First-principles data

At the HSE06 level, a gold atom occupying a cobalt lattice site (Au_Co) in TaCoNiSi3 (No. 160) (1 in 4) (remark: doubtful: it includes the strain energy of another functional's geometry) shows a ΔE_sub of 2.21 eV.
According to GAM, a lithium atom occupying a silicon lattice site (Li_Si) (site 1 of 2) in SiO2 (No. 19) (1 in 8) has a ΔE_sub of 10.19 eV.
At the vdW-DF level, W substituting for Lu in zircon-type LuVO4 (I41/amd) (1 in 6) (remark: doubtful: it includes the strain energy of another functional's geometry) shows a ΔE_sub of 7.65 eV.
At the r2SCAN level, a zirconium atom occupying a calcium lattice site (Zr_Ca) in CaMgY2 (No. 99) (1 in 8) shows a ΔE_sub of 0.79 eV.
At the PBEsol level, Au substituting for Mo in Mo3Te4 (R-3) (1 in 12) shows a ΔE_sub of 1.06 eV.
According to r²SCAN+SOC, Nb substituting for Zr in Zr2N2Te (P-3m1) (1 in 12) (remark: doubtful: it includes the strain energy of another functional's geometry) has a ΔE_sub of 2.14 eV.
At the PBEsol level, Hf substituting for Ti in ScTiNi (P-62m) (1 in 9) shows a ΔE_sub of 0.09 eV.
At the HSE06+D3(BJ) level, a selenium atom occupying a silicon lattice site (Se_Si) in CdI2-type SiS2 (1 in 9) shows a ΔE_sub of 3.30 eV.